Computed values

InPd2Np2 (P4/mbm), Ga-for-In substitution (Ga_In), 1 in every 6 substituted by rVV10 (remark: not the ground state; doubtful: it includes the strain energy of another functional's geometry) → substitution energy -0.32 eV
vanadium aluminium carbide MAX phase by r²SCAN-L → density of states within about 0.4 eV of the Fermi level 0.558 states/eV per atom
AuSr4N2I (R-3m), neutral Au-on-I antisite defect (Au_I), 32-atom supercell by HISS → theoretical widest gap near the Fermi level 1.521 eV, theoretical gap between filled and empty levels 1.521 eV
Ag4Mg2Ba (I4/mmm), neutral Mg-on-Ag antisite defect (Mg_Ag), supercell size: 28 atoms, reference: pure elements by r2SCAN → defect formation energy 0.28 eV
ordered Ga0.5Al0.5P(11-20) surface (R-3m), film thickness 7.7 Å by r²SCAN+rVV10 → electron affinity 4.27 eV
CaRhBi (Pnma), (001) surface, 15.9 Å film by r2SCAN (remark: doubtful: the cells may differ in a second way, such as a distortion that only some of them made, so their differences needn't come from the stated change) → work function 2.69 eV
orthorhombic silicon(IV) sulfide, Rh-for-Si substitution (Rh_Si), 6.25% Rh doping by r²SCAN+rVV10 → net spin moment of the cell 0.999 μB, largest spin moment on one atom 0.471 μB
RuTa2Sc(100) surface (Immm), film thickness 9.5 Å by HSE06 → theoretical band gap 0.00 eV
Sc2Se3 (R-3m), Br substituting for Se (6-fold site), 1 in 21 by rev-vdW-DF2 → substitution energy 0.73 eV
La2NiCuSi4 (Amm2), neutral Si-on-Ni antisite, 32-atom cell by LDA → density of states within about 0.4 eV of the Fermi level 0.292 states/eV per atom
Ag3Rh2Mg4 (P-3m1) by r2SCAN → energy of formation -0.30 eV/atom
Pb3O4 (P42/mbc), B substituting for O (site 1 of 2), 1 in 16 by r2SCAN (remark: doubtful) → largest spin moment on one atom 0.347 μB
Zr3Mg (Pmmn) by MS-B86bl → density of states within about 0.2 eV of the Fermi level 0.941 states/eV per atom
Ta2Nb2RuCo7 (C2/m), Zn substituting for Co (site 3 of 4), 1 in 21 by PBEsol → lattice constant a 8.286 Å, lattice constant b 4.740 Å, lattice constant c 8.220 Å, mean distance from the doped site to its 6 nearest neighbours 2.401 Å, change in volume per atom 0.678 %
HgAg2GeSe2Te2 (Fmm2) by r²SCAN+rVV10 → energy of formation -0.14 eV/atom
Sc6Mg2C (Fm-3m), N-for-C substitution (N_C), 1 in every 4 substituted by r2SCAN → density of states within about 0.4 eV of the Fermi level 0.970 states/eV per atom